{"formula": "double perovskite barium zinc tungstate", "xc": "r²SCAN for the defects, against the other code's G0W0 band edges", "p-type doping limit above G0W0's valence-band top [eV]": 1.59, "n-type doping limit below G0W0's conduction-band bottom [eV]": 0.69}
{"formula": "Ba₃Sn₂O₇", "sg": "I4/mmm", "xc": "r²SCAN for the defects, against the other code's G0W0 band edges", "p-type doping limit above G0W0's valence-band top [eV]": 1.32, "n-type doping limit below G0W0's conduction-band bottom [eV]": -0.58}
{"formula": "SrNb₂O₄", "sg": "Pbcm", "xc": "r²SCAN for the defects, against the other code's G0W0 band edges", "p-type doping limit above G0W0's valence-band top [eV]": -1.59, "n-type doping limit below G0W0's conduction-band bottom [eV]": 0.06}
{"formula": "ε-bismuth sesquioxide", "xc": "r²SCAN for the defects, against the other code's G0W0 band edges", "p-type doping limit above G0W0's valence-band top [eV]": 1.57, "n-type doping limit below G0W0's conduction-band bottom [eV]": 0.46}
{"formula": "Mg2Te3O8", "sg": "C2/c", "xc": "r²SCAN for the defects, against the other code's G0W0 band edges", "p-type doping limit above G0W0's valence-band top [eV]": 1.79, "n-type doping limit below G0W0's conduction-band bottom [eV]": 1.40}
{"formula": "Ca2Ti3O8", "sg": "C2/m", "xc": "r²SCAN for the defects, against the other code's G0W0 band edges", "p-type doping limit above G0W0's valence-band top [eV]": 2.03, "n-type doping limit below G0W0's conduction-band bottom [eV]": -0.14}
{"formula": "Ba3SrTi4O12", "sg": "I4mm", "xc": "r²SCAN for the defects, against the other code's G0W0 band edges", "p-type doping limit above G0W0's valence-band top [eV]": 1.01, "n-type doping limit below G0W0's conduction-band bottom [eV]": -0.83}
{"formula": "RbP₃O₈", "sg": "P3̄", "xc": "r²SCAN for the defects, against the other code's G0W0 band edges", "p-type doping limit above G0W0's valence-band top [eV]": 2.02, "n-type doping limit below G0W0's conduction-band bottom [eV]": 3.29}
{"formula": "lutetium orthoaluminate perovskite", "xc": "r²SCAN for the defects, against the other code's G0W0 band edges", "p-type doping limit above G0W0's valence-band top [eV]": 1.48, "n-type doping limit below G0W0's conduction-band bottom [eV]": 2.38}
{"formula": "triclinic CaGe₂O₅", "xc": "r²SCAN for the defects, against the other code's G0W0 band edges", "p-type doping limit above G0W0's valence-band top [eV]": 1.79, "n-type doping limit below G0W0's conduction-band bottom [eV]": 0.39}
{"formula": "B8 baria", "xc": "r²SCAN for the defects, against the other code's G0W0 band edges", "p-type doping limit above G0W0's valence-band top [eV]": 0.40, "n-type doping limit below G0W0's conduction-band bottom [eV]": -0.33}
{"formula": "Mg₂ZnO₃", "sg": "Cmc2₁", "xc": "r²SCAN for the defects, against the other code's G0W0 band edges", "p-type doping limit above G0W0's valence-band top [eV]": 0.99, "n-type doping limit below G0W0's conduction-band bottom [eV]": -0.58}
{"formula": "TlBiO₃", "sg": "R3c", "xc": "r²SCAN for the defects, against the other code's G0W0 band edges", "p-type doping limit above G0W0's valence-band top [eV]": 1.25, "n-type doping limit below G0W0's conduction-band bottom [eV]": 0.59}
{"formula": "CrVO4-type indium orthophosphate", "sg": "Cmcm", "xc": "r²SCAN for the defects, against the other code's G0W0 band edges", "p-type doping limit above G0W0's valence-band top [eV]": 1.67, "n-type doping limit below G0W0's conduction-band bottom [eV]": -0.30}
{"formula": "ilmenite cadmium metatitanate", "sg": "R3̄", "xc": "r²SCAN for the defects, against the other code's G0W0 band edges", "p-type doping limit above G0W0's valence-band top [eV]": 1.88, "n-type doping limit below G0W0's conduction-band bottom [eV]": 0.89}
{"formula": "ordered Ba₀.₅Ca₀.₅O", "sg": "Pnma", "xc": "r²SCAN for the defects, against the other code's G0W0 band edges", "p-type doping limit above G0W0's valence-band top [eV]": 0.68, "n-type doping limit below G0W0's conduction-band bottom [eV]": 0.03}
{"formula": "CaBiO₃", "sg": "R3", "xc": "r²SCAN for the defects, against the other code's G0W0 band edges", "p-type doping limit above G0W0's valence-band top [eV]": 1.31, "n-type doping limit below G0W0's conduction-band bottom [eV]": 1.68}
{"formula": "cubic barium zirconium oxide", "xc": "r²SCAN for the defects, against the other code's G0W0 band edges", "p-type doping limit above G0W0's valence-band top [eV]": 1.17, "n-type doping limit below G0W0's conduction-band bottom [eV]": -0.50}
{"formula": "ordered Hf₀.₅Zr₀.₅O₂", "sg": "P2₁/c", "xc": "r²SCAN+rVV10 for the defects, against the other code's G0W0 band edges", "p-type doping limit above G0W0's valence-band top [eV]": 1.42}
{"formula": "LuGG (Lu₃Ga₅O₁₂)", "sg": "Ia3̄d", "xc": "r²SCAN for the defects, against the other code's G0W0 band edges", "p-type doping limit above G0W0's valence-band top [eV]": 1.58, "n-type doping limit below G0W0's conduction-band bottom [eV]": 0.21}
{"formula": "Ba₃Bi₂TeO₉", "sg": "P3̄c1", "xc": "r²SCAN for the defects, against the other code's G0W0 band edges", "p-type doping limit above G0W0's valence-band top [eV]": 0.90}
{"formula": "In2TiO5", "sg": "Pnma", "xc": "r²SCAN for the defects, against the other code's G0W0 band edges", "p-type doping limit above G0W0's valence-band top [eV]": 1.90, "n-type doping limit below G0W0's conduction-band bottom [eV]": -0.80}
{"formula": "Ba2CaWO6", "sg": "I4/m", "xc": "r²SCAN for the defects, against the other code's G0W0 band edges", "p-type doping limit above G0W0's valence-band top [eV]": 1.56, "n-type doping limit below G0W0's conduction-band bottom [eV]": -0.25}
{"formula": "bismuth orthogermanate (Bi₄Ge₃O₁₂)", "sg": "I4̄3d", "xc": "r²SCAN for the defects, against the other code's G0W0 band edges", "p-type doping limit above G0W0's valence-band top [eV]": 1.65, "n-type doping limit below G0W0's conduction-band bottom [eV]": 1.36}